Simulation summary

With r²SCAN, we obtain for an extra N atom in amorphous Ti37Al27C36 (mean over cells, at the highest saddle of the easiest endless path) (remark: a learned potential made the glass) a distance from N to the nearest host atom of 1.82 Å and a coordination number of N of 3.7.